Calculated properties

crystal & system & functional & minimum H-Al bond distance at the defect in the 80-site cell with one k-point [Å] & net spin magnetic moment [Bohr magnetons] \\
\hline
sapphire (Al₂O₃) & hydrogen interstitial adjacent to a chlorine-on-oxygen substitution, charge 0, C1 symmetry & DFT-r2SCAN & 1.549 & 0 \\